DFT results

near-interface O vacancy in SiO2/Si(110), 2.6 Å into the amorphous SiO2 from interface 2, at a site bonded to 2 Si | DFT (r2SCAN) (remark: one site in one model; the carrier is trapped on other atoms nearby; its rebonding leaves an atom further out short of a bond; the same calculation in HSE06 missed its lab check) | effective correlation energy U (negative for negative-U behavior), charge state +1: -1.17 eV
Si on C's site near the interface of nitrided SiO2 on the polar faces of 4H-SiC, 6.4 Å into the 4H-SiC from interface 1, the Si face, (0001), of 4H-SiC against nitrided SiO2, at a site bonded to 4 Si | TASK (remark: one site in one model; the same calculation in HSE06 missed its lab check) | effective correlation energy U (negative for negative-U behavior), charge state +1: 0.47 eV
Ga_Al substitutional defect near the Al2O3/Al0.25Ga0.75N(0001) interface, 4.8 Å into the amorphous Al2O3 from interface 1, the Ga face, (0001), of Al0.25Ga0.75N against Al2O3, at a site bonded to 4 O | hybrid DFT (HSE06) (remark: one site in one model; this method missed its lab check) | effective correlation energy U (negative for negative-U behavior), charge state -1: -0.80 eV
near-interface carbon interstitial in Al2O3/4H-SiC(0001), 4.4 Å into the amorphous Al2O3 from interface 2, the C face, (000-1), of 4H-SiC against Al2O3, bonded to 1 Al + 2 O at charge +2, bonded to 3 Al + 1 O at charge -2 | hybrid DFT (HSE06) (remark: one site in one model; includes a wider rearrangement of the stack; the defect moves or rebonds away from this site; this method missed its lab check) | effective correlation energy U (negative for negative-U behavior), charge state -1: 0.54 eV
vacant O site near the interface of orthorhombic-phase HfO2(100) on amorphous SiO2, 0.6 Å into the amorphous SiO2 from interface 1, at a site bonded to 1 Hf + 1 Si | hybrid DFT (HSE06) (remark: one site in one model; this method missed its lab check) | effective correlation energy U (negative for negative-U behavior), charge state +1: -1.37 eV | effective correlation energy U (negative for negative-U behavior), charge state 0: 2.87 eV
near-interfacial N_i defect in a SiO2/Si3N4 stack, 1.1 Å into the amorphous SiO2 from interface 2, bonded to 1 N + 1 Si at charge +1, bonded to 3 Si at charge -3 | DFT (r2SCAN) (remark: one site in one model; includes a wider rearrangement of the stack; the defect moves or rebonds away from this site; not converged with the cell's size; an unsure charge correction; the same calculation in HSE06 missed its lab check) | effective correlation energy U (negative for negative-U behavior), charge state -2: -0.79 eV
interstitial H near the Al2O3/InAs(001) interface, the InAs being In-terminated, 0.1 Å into the amorphous Al2O3 from interface 2, the lower cation-terminated (001) face of InAs against Al2O3, bonded to 1 O at charge +1, bonded to 1 O at charge -1 | DFT (r2SCAN) (remark: one site in one model; includes a wider rearrangement of the stack; the H stays a proton, with its electrons on the stack's own atoms; a charge may be bound only by the small cell; an unsure charge correction; the same calculation in HSE06 missed its lab check) | effective correlation energy U (negative for negative-U behavior), charge state 0: 0.31 eV
Hf substituting for Si near the interface of orthorhombic-phase Hf0.5Zr0.5O2(100) on amorphous SiO2, 1.0 Å into the amorphous SiO2 from interface 2, at a site bonded to 5 O | TASK (remark: one site in one model; involves a charge at which the stack's own anions bond to each other; the same calculation in HSE06 missed its lab check) | effective correlation energy U (negative for negative-U behavior), charge state +1: -0.63 eV
an O vacancy near the interface of HfSiO4 on Si(001), 2.9 Å into the amorphous HfSiO4 from interface 2, the lower (001) face of Si against HfSiO4, at a site bonded to 3 Hf | hybrid DFT (HSE06) (remark: one site in one model; includes a wider rearrangement of the stack; the carrier is trapped on other atoms nearby; not converged with the cell's size; a lower structure may be missing; this method missed its lab check) | effective correlation energy U (negative for negative-U behavior), charge state +1: -1.25 eV
H_i close to the Ge(001)–GeO2 boundary, 0.3 Å into the amorphous GeO2 from interface 2, bonded to 1 O at charge +1, bonded to 1 Ge at charge -1 | DFT (r2SCAN) (remark: one site in one model; its rebonding leaves an atom further out short of a bond; the same calculation in HSE06 missed its lab check) | effective correlation energy U (negative for negative-U behavior), charge state 0: -1.07 eV
Mo_Si near the amorphous SiO2/MoS2 monolayer heterointerface, 3.1 Å into the amorphous SiO2 from interface 2, at a site bonded to 4 O | TASK (remark: one site in one model; includes a wider rearrangement of the stack; the defect moves or rebonds away from this site; not converged with the cell's size; the same calculation in HSE06 missed its lab check) | effective correlation energy U (negative for negative-U behavior), charge state 0: 2.36 eV
an O vacancy near the interface of amorphous SiO2 on β-Ga2O3(010), 5.3 Å into the β-Ga2O3 from interface 1, at a site bonded to 3 Ga | HISS (remark: one site in one model; the same calculation in HSE06 missed its lab check) | effective correlation energy U (negative for negative-U behavior), charge state +1: -0.75 eV
Ga vacancy (V_Ga) near the heterojunction of pseudomorphic Al0.5Ga0.5N with GaN(0001), 1.6 Å into the GaN from interface 2, the N face, (000-1), of GaN against Al0.5Ga0.5N, at a site bonded to 4 N | DFT (r2SCAN) (remark: one site in one model; the same calculation in HSE06 missed its lab check) | effective correlation energy U (negative for negative-U behavior), charge state -1: 0.40 eV | effective correlation energy U (negative for negative-U behavior), charge state -2: 0.45 eV
near-interface Ga vacancy, Si3N4 on the polar faces of Al0.25Ga0.75N, 3.9 Å into the Al0.25Ga0.75N from interface 2, the N face, (000-1), of Al0.25Ga0.75N against Si3N4, at a site bonded to 4 N | HISS (remark: one site in one model; a nearby site is lower; a lower state of another sort isn't counted; the defect moves or rebonds away from this site; the same calculation in HSE06 missed its lab check) | effective correlation energy U (negative for negative-U behavior), charge state -1: 0.26 eV
In vacancy near the interface of Al2O3 on an In-terminated InP(001) surface, 0.2 Å into the InP from interface 1, the upper cation-terminated (001) face of InP against Al2O3, at a site bonded to 3 O + 2 P | TASK (remark: one site in one model; includes a wider rearrangement of the stack; not converged with the cell's size; a charge may be bound only by the small cell; the same calculation in HSE06 missed its lab check) | effective correlation energy U (negative for negative-U behavior), charge state -1: -1.23 eV | effective correlation energy U (negative for negative-U behavior), charge state -2: 1.52 eV
interstitial hydrogen near the interface between amorphous La2O3 and the underlying amorphous SiO2, 5.3 Å into the amorphous La2O3 from interface 2, bonded to 1 O at charge +1, bonded to 3 La at charge -1 | DFT (r2SCAN) (remark: one site in one model; the H stays a proton, with its electrons on the stack's own atoms; not converged with the cell's size; the same calculation in HSE06 missed its lab check) | effective correlation energy U (negative for negative-U behavior), charge state 0: -1.91 eV
interstitial O near the interface of Hf0.5Zr0.5O2/SiO2 on Si(001), 0.6 Å into the Si from interface 1, the upper (001) face of Si against SiO2, bonded to 2 Si at charge 0, bonded to 2 Si at charge -2 | DFT (r2SCAN) (remark: one site in one model; its rebonding leaves an atom further out short of a bond; the defect moves or rebonds away from this site; not converged with the cell's size; its depth differs with its charge; the same calculation in HSE06 missed its lab check) | effective correlation energy U (negative for negative-U behavior), charge state -1: -0.62 eV
interstitial fluorine near the interface between amorphous Al2O3 and the underlying amorphous InGaZn4O7, 0.1 Å into the amorphous Al2O3 from interface 1, bonded to 1 Al + 1 Zn at charge +1, bonded to 2 Al at charge -1 | HISS (remark: one site in one model; includes a wider rearrangement of the stack; involves a charge at which the stack's own anions bond to each other; the defect moves or rebonds away from this site; not converged with the cell's size; the same calculation in HSE06 missed its lab check) | effective correlation energy U (negative for negative-U behavior), charge state 0: -0.41 eV
an Al vacancy near the interface of SiO2 on the polar faces of Al0.25Ga0.75N, 5.9 Å into the Al0.25Ga0.75N from interface 1, the metal face, (0001), of Al0.25Ga0.75N against SiO2, at a site bonded to 4 N | hybrid DFT (HSE06) (remark: one site in one model; not converged with the cell's size; an unsure charge correction; a broken-symmetry spin state; this method missed its lab check) | effective correlation energy U (negative for negative-U behavior), charge state -1: 0.56 eV
O_i near the SiO2/Si0.5Ge0.5(001) interface, Si0.5Ge0.5 strained to Si, 0.8 Å into the Si0.5Ge0.5 from interface 2, bonded to 2 Si at charge 0, bonded to 2 Si at charge -2 | DFT (r2SCAN) (remark: one site in one model; the defect moves or rebonds away from this site; not converged with the cell's size; its depth differs with its charge; the same calculation in HSE06 missed its lab check) | effective correlation energy U (negative for negative-U behavior), charge state -1: -2.13 eV
V_Ge near the Al2O3/Ge(001) interface, 4.7 Å into the Ge from interface 1, the upper (001) face of Ge against Al2O3, at a site bonded to 4 Ge | HISS (remark: one site in one model; includes a wider rearrangement of the stack; not converged with the cell's size; the same calculation in HSE06 missed its lab check) | effective correlation energy U (negative for negative-U behavior), charge state -3: 0.38 eV
interstitial oxygen near the interface between amorphous Al2O3 and the underlying amorphous InGaZnO4, 1.5 Å into the amorphous InGaZnO4 from interface 2, bonded to 1 In + 2 O at charge +2, bonded to 1 Al + 1 Ga + 1 In + 1 Zn at charge -2 | HISS (remark: one site in one model; not converged with the cell's size; the same calculation in HSE06 missed its lab check) | effective correlation energy U (negative for negative-U behavior), charge state +1: 1.00 eV
N on O's site near the interface of amorphous HfO2 on amorphous InGa3Zn2O8, 6.4 Å into the amorphous InGa3Zn2O8 from interface 1, at a site bonded to 2 Ga + 1 In | HISS (remark: one site in one model; the same calculation in HSE06 missed its lab check) | effective correlation energy U (negative for negative-U behavior), charge state 0: 0.32 eV
As vacancy near the Al2O3/cation-terminated In0.5Ga0.5As(001) interface, 4.9 Å into the In0.5Ga0.5As from interface 1, the upper cation-terminated (001) face of In0.5Ga0.5As against Al2O3, at a site bonded to 2 Ga + 2 In | TASK (remark: one site in one model; the defect moves or rebonds away from this site; includes a wider rearrangement of the stack; the same calculation in HSE06 missed its lab check) | effective correlation energy U (negative for negative-U behavior), charge state -2: -0.04 eV
La substituting for Si near the interface between Si4O5N2 and Si(001), 1.5 Å into the amorphous Si4O5N2 from interface 2, at a site bonded to 1 N + 3 O | hybrid DFT (HSE06) (remark: one site in one model; this method missed its lab check) | effective correlation energy U (negative for negative-U behavior), charge state 0: 0.76 eV
interstitial oxygen near the interface between amorphous Al2O3 and the underlying amorphous InGa3Zn2O8, 6.9 Å into the amorphous InGa3Zn2O8 from interface 2, bonded to 2 O at charge +2, bonded to 1 Ga + 2 In at charge -2 | HISS (remark: one site in one model; the same calculation in HSE06 missed its lab check) | effective correlation energy U (negative for negative-U behavior), charge state +1: 0.32 eV
O vacancy near the interface of amorphous HfO2 on monolayer WSe2, 4.6 Å into the amorphous HfO2 from interface 1, at a site bonded to 4 Hf | HSE06+D3(BJ) (remark: one site in one model; a lower structure may be missing; this method missed its lab check) | effective correlation energy U (negative for negative-U behavior), charge state +1: -0.36 eV
O vacancy near the interface of amorphous Al2O3 on monolayer MoS2, 6.2 Å into the amorphous Al2O3 from interface 1, at a site bonded to 3 Al | TASK (remark: one site in one model; a nearby site is lower; a lower state of another sort isn't counted; includes a wider rearrangement of the stack; not converged with the cell's size; a lower structure may be missing; the same calculation in HSE06 missed its lab check) | effective correlation energy U (negative for negative-U behavior), charge state +1: -1.67 eV
interstitial hydrogen near the interface between amorphous La2O3 and the underlying amorphous HfO2, 0.1 Å into the amorphous La2O3 from interface 1, bonded to 1 O at charge +1, bonded to 1 Hf + 2 La at charge -1 | DFT (r2SCAN) (remark: one site in one model; the H stays a proton, with its electrons on the stack's own atoms; the same calculation in HSE06 missed its lab check) | effective correlation energy U (negative for negative-U behavior), charge state 0: -2.12 eV
N_O in amorphous Ga-Zn oxide (Ga:Zn = 1:2), mean over 5 sites with 1 Ga + 3 Zn around the replaced O | hybrid DFT (HSE06) (remark: a learned potential made the glass; not checked against measurements, and a related check on crystals missed; a single hole may be bound too weakly) | defect correlation energy U_eff: 0.12 eV
Ga at the As site near the interface of pseudomorphic In0.5Ga0.5As on an InP(001) substrate, 1.0 Å into the In0.5Ga0.5As from interface 1, at a site bonded to 1 Ga + 3 In | hybrid DFT (HSE06) (remark: one site in one model; not converged with the cell's size; this method missed its lab check) | effective correlation energy U (negative for negative-U behavior), charge state +1: 0.21 eV | effective correlation energy U (negative for negative-U behavior), charge state 0: 0.57 eV | effective correlation energy U (negative for negative-U behavior), charge state -1: 0.39 eV
interstitial oxygen near the interface between amorphous HfO2 and the underlying amorphous In3GaZn2O8, 1.0 Å into the amorphous HfO2 from interface 1, bonded to 2 Hf + 1 O + 1 Zn at charge +2, bonded to 1 Hf + 1 In + 1 Zn at charge -2 | hybrid DFT (HSE06) (remark: one site in one model; this method missed its lab check) | effective correlation energy U (negative for negative-U behavior), charge state 0: 0.87 eV | effective correlation energy U (negative for negative-U behavior), charge state -1: -0.76 eV